Within HSE06 hybrid DFT, an O vacancy near the interface of m-HfO2(001) on a-SiO2 (interface 2, depth 6.2 Å into a-SiO2, 2 silicon neighbors) (remark: one site in one model; a metastable level; includes a wider rearrangement of the stack; this method missed its lab check; includes rebonding) is found to have an optical charge-transition level (0 → +1) above E_V of m-HfO2 of 0.11 eV, an energy gained by relaxing the defect in charge state +1 from the geometry of charge state 0 of 2.05 eV and a ΔQ (+1/0) of 18.8 amu^½ Å.